Simulation summary

r²SCAN+D3(BJ) predicts that NbW3S6Te2 (space group Imm2) has a mass density of 7.477 g/cm3, an average nearest-neighbor distance ⟨dNN⟩ of 2.462 Å, a lattice parameter along the a axis of 3.279 Å, a b-axis length of 26.03 Å, a unit-cell parameter c of 5.683 Å and a ⟨dNN⟩ (Nb site, 6-fold coordination) of 2.458 Å. When YVO4 (I41/amd) at ambient pressure is measured, the band gap is 3.7 eV (phosphor host, Eu activated). r²SCAN predicts that scheelite-type YVO4 (space group I41/a) (at 1.5 GPa) has a calculated VBM–CBM gap of 3.1 eV. r²SCAN gives Mo2WGe2 (space group P4/mbm) a bulk elastic modulus of 228 GPa. LDA gives intermetallic CoNi4Cu3 (space group Cmmm) a mean density of states in a window of roughly ±0.2 eV centred on EF of 1.102 states/eV per atom, a degree of spin polarisation around EF of -62.71 % and a largest atomic spin magnetic moment of 1.643 μB. PET-OMat-S+D3(BJ) (machine-learned potential) predicts that ordered TiFeRhGa0.5Al0.5 (space group P-4m2) has a cell volume per atom of 13 Å³ per atom. r²SCAN predicts that lanthanum nickel copper silicide (LaNiCuSi2) (space group P4/nmm) (+1.5% equibiaxial strain in (001)) has a relative change in the (001) interplanar spacing of -1.352 %. GGA-PBEsol gives MoIrCo3Ni3 (space group P-4m2) (remark: doubtful) a magnetic moment per atom of 0.4 μ_B/atom. PET-OMat-S+D3(BJ) (machine-learned potential) gives GdLaH2I4 (space group C2/m) a Voigt–Reuss–Hill shear modulus of 17.67 GPa, a polycrystalline Young's modulus (Hill) of 43.23 GPa and a Poisson's ratio νH in the Hill approximation of 0.223.